Calculated properties

Sc2Zr2N3, (001) film, about 11 Å thick (on the ordered crystal's own axes), with Sn for the outermost Zr
functional: HSE06
DOS near EF (about ±0.2 eV): 0.292 states/eV per atom

MgZn3S4 (I-42m), Sb substituting for S, 1 in 16
functional: PBEsol
remark: doubtful
energy of substitution: 3.25 eV

HfNb2Si2C5 (No. 8), tantalum replacing niobium (site 2 of 2), 1 out of 6
functional: LDA
DOS near EF (about ±0.4 eV): 0.341 states/eV per atom

SrLaAu3 (No. 63), (001) surface plane, 9.1 Å thick
functional: HSE06
vacuum work function: 3.12 eV

CdZnSeTe (No. 9), (010) surface plane, 8.6 Å thick
functional: PBEsol
ionization energy: 5.45 eV

Ti6Ru5Ir (Immm), (001) surface, 6.5 Å film
functional: optB88-vdW
DOS near EF (about ±0.2 eV): 0.824 states/eV per atom

Zr2IrPtCu2Al2 (No. 115)
functional: optB86b-vdW
DOS near EF (about ±0.4 eV): 0.499 states/eV per atom

Fe5AlSi4 (No. 123), (101) surface plane, 5.4 Å thick
functional: PBEsol
surface energy per unit area: 3.16 J m-2

TaNb2WS8 (No. 25), arsenic replacing sulfur (next to 1 Nb and 2 Ta), 1 out of 16
functional: SevenNet-0 (machine-learned potential)
remark: doubtful: it includes the strain energy of another functional's geometry
energy of substitution: 1.26 eV

CaPb3Ge2O8 (No. 5)
functional: PBEsol
density: 7.353 g/cm3
average nearest-neighbor distance ⟨dNN⟩: 1.947 Å
lattice parameter a: 6.875 Å
cell length b: 9.751 Å
unit-cell edge length c: 6.895 Å
β (conventional cell): 114.0 °

MgCd3Te2Se2 (Cmm2)
functional: HSE06
density: 5.111 g/cm3
average nearest-neighbor distance ⟨dNN⟩: 2.679 Å
lattice parameter a: 8.936 Å
cell length b: 8.940 Å
unit-cell edge length c: 6.301 Å
average distance d_avg from Te to the 4 nearest atoms: 2.803 Å

V4Mo5 (No. 139)
functional: PET-OMat-S (machine-learned potential)
bulk modulus B0: 221 GPa

Ag2ClBr (I-42d)
functional: r2SCAN
atomic volume: 28.5 Å^3/atom

Sc4MoAl3 (No. 139), neutral vacant aluminum site (8-fold site), calculated in a cell of 32 atoms
functional: PBEsol
DOS near EF (about ±0.4 eV): 0.705 states/eV per atom

Pt7Sb (No. 225)
functional: BLYP
DOS near EF (about ±0.4 eV): 0.999 states/eV per atom

BaSrAgB2S6 (No. 8)
functional: WC
remark: doubtful: the cell and its end members may not have kept one structure
mixing enthalpy with respect to C2/m Ba2AgB2S6 and C2/m Sr2AgB2S6: 2.063 meV atom⁻¹

La2PdSi3 (No. 69), neutral vacant palladium site, 24-atom cell, chemical potentials of the pure elements
functional: r2SCAN
formation enthalpy: 2.29 eV

InPbClI2 (No. 63)
functional: GW (G0W0 from r2SCAN)
theoretical direct gap Eg,dir: 3.119 eV

Ta5Mo4 (I4/mmm), (100) surface, 9.6 Å film
functional: HSE06
vacuum work function: 3.97 eV

SbPS (P1)
functional: HSE06+D3
atomic volume: 26.7 Å^3/atom

TlCdSb, (010) thin film, t ≈ 10 Å, outermost Tl atoms replaced with In
functional: vdW-DF-C09
ionization energy: 4.07 eV

tritin tetroxide (No. 14), two-dimensional (2D) nanosheet, 2 layers thick
functional: rev-vdW-DF2
ionization energy: 5.29 eV

AgIn4 (No. 87)
functional: HSE06
remark: doubtful: it includes the strain energy of another functional's geometry
formation enthalpy: 0.03 eV per atom

FeIn2O4 (No. 141), neutral vacant iron site, calculated in a cell of 28 atoms
functional: PBEsol
DOS near EF (about ±0.4 eV): 0.276 states/eV per atom
spin polarisation of the electronic states near the Fermi level: -98.11 %
net magnetic moment of the simulation cell (spin only): 14.03 μ_B
maximum local spin moment: 3.680 μ_B